DFT results

HSE06 predicts that Sr on the Hf site (Sr_Hf) in monoclinic hafnia [P21/c] (total magnetization (μB): 2 for q = +2, 1 for q = +1, metastable minimum for q = +2) (remark: the host itself traps this carrier about as well) has an ε(+2/+1) − E_v of 0.26 eV and an E_c − ε(+2/+1) of 5.46 eV. HSE06 predicts that Sn on the Se site (Sn_Se) in 2H-tungsten diselenide [P63/mmc] has an ε(0/−1) − E_v of 0.65 eV, an E_c − ε(0/−1) of 0.87 eV, an ε(−1/−2) − E_v of 1.10 eV and an E_c − ε(−1/−2) of 0.42 eV. dielectric-dependent range-separated hybrid r²SCAN gives substitutional Nb on the W site next to S vacancy in freestanding 2H-WS2 monolayer (remark: such values missed their lab check) an ε(0/−1) − E_v of 0.98 eV, an E_c − ε(0/−1) of 1.95 eV and an ε(0/-1) − E_vac of -5.46 eV. HSE06 predicts that a substitutional Rh atom (Rh_Si) in diamond cubic silicon [Fd-3m] (net magnetization 1 μB (q = 0), 0 μB (q = -1)) has an ε(0/−1) − E_v of 0.88 eV and an E_c − ε(0/−1) of 0.26 eV. Measurements on Si (Fd-3m) find a defect level below the conduction band of 0.32 eV (single crystal, for Rh, acceptor, substitutional, quenched sample). HSE06 gives a Si self-interstitial (Si_i) in 3C-silicon carbide [F-43m] (lowest-energy configuration for each charge state) (remark: not checked against measurements) an ε(+4/+3) − E_v of 1.48 eV, a pressure derivative of the (+4/+3) level position above the valence-band maximum of -4 meV/GPa and a shift per unit pressure of the (+4/+3) trap depth measured from the conduction band edge, E_C − E_T of 2 meV/GPa. rev-vdW-DF2 predicts that substitutional Ti on the Se site in freestanding 2H-MoSe2 monolayer (remark: such values missed their lab check) has an ε(+1/0) − E_v of -0.01 eV, an E_c − ε(+1/0) of 1.50 eV and an ε(+1/0) − E_vac of -5.54 eV. HSE06 predicts that Ge on the N site (Ge_N) in β-silicon nitride [P63/m] (nitrogen site having 3 silicon neighbours, mean distance 1.73 Å, excess of spin-up over spin-down worth 0 μB at charge +1 and 1 μB at charge 0) (remark: one charge is never the lowest (negative U)) has an ε(+1/0) − E_v of 3.45 eV and an E_c − ε(+1/0) of 2.31 eV. r²SCAN+rVV10 with HSE06 band edges gives Si on the S site (Si_S) in 2H-molybdenum disulphide (remark: not converged with the cell's size; a charge may not be stable) an ε(0/−1) − E_v of 0.28 eV and an E_c − ε(0/−1) of 1.20 eV. HSE06 gives a defect pair of H in an interstitial position and Ti on the Hf site (H_i–Ti_Hf) in HfZrO4 (HZO) [Pc] (ordered alloy, ground-state structure in each charge state) (remark: not checked against measurements) an ε(+1/0) − E_v of 3.36 eV, a pressure derivative of the (+1/0) level position above the valence-band maximum of 19 meV/GPa and a shift per unit pressure of the (+1/0) trap depth measured from the conduction band edge, E_C − E_T of -8 meV/GPa. HSE06 predicts that As on the O site (As_O) in Pb2ZrTiO6 (PZT 50/50) [R3m] (occupying Wyckoff position 9b, surrounded by 1 zirconium, 1 titanium and 1 lead atoms at 2.19 Å on average) (remark: the host's gap is unsure; not checked against measurements) has an ε(+3/−1) − E_v of 2.17 eV and an E_c − ε(+3/−1) of 1.76 eV. r²SCAN with HSE06 band edges gives interstitial Pd in anatase TiO2 [I41/amd] (remark: a lower state may be missing; less sure for a partly filled d or f shell; an unsure finite-size correction; the host's gap is unsure) an ε(+4/+2) − E_v of 1.39 eV and an E_c − ε(+4/+2) of 2.25 eV. r2SCAN gives N on O's site in amorphous In-Zn oxide (In:Zn = 1:5) (mean over sites) (remark: a learned potential made the glass; not checked against measurements, and a related check on crystals missed) an ε(+1/−1) − E_v of 0.52 eV. r²SCAN+rVV10 + SOC gives a vacancy of Se in free-standing monolayer InSe (remark: such values missed their lab check) an ε(0/−1) − E_v of 1.96 eV, an E_c − ε(0/−1) of 0.09 eV, an ε(0/-1) − E_vac of -4.28 eV, an ε(−1/−2) − E_v of 2.70 eV, an E_c − ε(−1/−2) of -0.65 eV and an ε(-1/-2) − E_vac of -3.54 eV. HSE06 gives C in an interstitial position (C_i) in diamond-cubic germanium (remark: an unsure finite-size correction; a lower state may be missing; spin-orbit coupling matters here, and is left out; a charge may not be stable; this method missed its lab check) an ε(+1/0) − E_v of 0.35 eV, an E_c − ε(+1/0) of 0.41 eV, an ε(0/−1) − E_v of 0.51 eV and an E_c − ε(0/−1) of 0.25 eV. DD-RSH-CAM predicts that Mn in an interstitial position (Mn_i) in β-gallium(III) oxide (remark: a lower state may be missing; less sure for a partly filled d or f shell; the host's gap may be too wide; this method missed its lab check) has an ε(+2/+1) − E_v of 5.64 eV and an E_c − ε(+2/+1) of 0.11 eV. HSE06 gives Hg on the Zr site (Hg_Zr) in monoclinic zirconium dioxide [P21/c] (net magnetization 0 μB (q = +2), 1 μB (q = +1)) (remark: the host itself traps this carrier about as well) an ε(+2/+1) − E_v of 0.63 eV and an E_c − ε(+2/+1) of 4.66 eV. G₀W₀@r²SCAN + r²SCAN relaxation energies predicts that B on the N site (B_N) in sinoite (disilicon dinitride oxide) (remark: a charge may not be stable; the host's gap may be too narrow; not converged with the cell's size; not checked against measurements) has an ε(+2/+1) − E_v of 1.24 eV and an ε(+1/0) − E_v of 0.60 eV. rev-vdW-DF2 gives free-standing h-BN monolayer with an In adatom (remark: such values missed their lab check) an ε(+1/0) − E_v of 1.75 eV and an ε(+1/0) − E_vac of -4.22 eV. G₀W₀@r²SCAN + r²SCAN relaxation energies gives Au on the Zn site (Au_Zn) in ZnInGaO4 (indium gallium zinc oxide) [R3m] (remark: spin-orbit coupling matters here, and is left out; less sure for a partly filled d or f shell; the host's gap may be too narrow; not converged with the cell's size; not checked against measurements) an ε(+2/+1) − E_v of 0.52 eV, an ε(+1/0) − E_v of 2.24 eV and an ε(0/−1) − E_v of 2.55 eV. DD-r²SCAN gives a defect pair of an O self-interstitial and C on the Al site (O_i–C_Al) in sapphire (aluminum oxide) (lowest-energy configuration for each charge state) (remark: not checked against measurements) an ε(−1/−3) − E_v of 6.59 eV, a pressure derivative of the (-1/-3) level position above the valence-band maximum of 24 meV/GPa and a shift per unit pressure of the (-1/-3) trap depth measured from the conduction band edge, E_C − E_T of 26 meV/GPa. HSE06 gives B on Si's site next to C on O's site in alpha-quartz SiO2 [P3221] (in its lowest form at each charge) (remark: not checked against measurements) an ε(+1/0) − E_v of 3.39 eV, a pressure derivative of the (+1/0) level position above the valence-band maximum of 44 meV/GPa and a shift per unit pressure of the (+1/0) trap depth measured from the conduction band edge, E_C − E_T of 61 meV/GPa. G₀W₀@r²SCAN + r²SCAN relaxation energies predicts that interstitial Si in Cu2O [Pn-3m] (remark: a lower state may be missing; spin-orbit coupling matters here, and is left out; the carriers probably lie mostly on the host's atoms; not converged with the cell's size; not checked against measurements) has an ε(0/−1) − E_v of 1.18 eV. DD-RSH-CAM + a hydrogenic model with r²SCAN's band mass predicts that Zn in an interstitial position (Zn_i) in In3AlAs4 (indium aluminum arsenide) [P-43m] (alloy with an ordered atomic arrangement) (remark: a lower state may be missing; spin-orbit coupling matters here, and is left out; this method missed its lab check) has an ε(+2/+1) − E_v of 1.13 eV, an E_c − ε(+2/+1) of 0.02 eV, an ε(+1/0) − E_v of 1.15 eV and an E_c − ε(+1/0) of 0.00 eV. r²SCAN with HSE06 band edges predicts that interstitial Al in hexagonal La2O3 [P-3m1] (remark: r2SCAN misplaces the host's 4f levels; a lower state may be missing; a charge may not be stable; the host's gap may be too narrow) has an ε(+3/+1) − E_v of 4.10 eV and an E_c − ε(+3/+1) of 1.19 eV.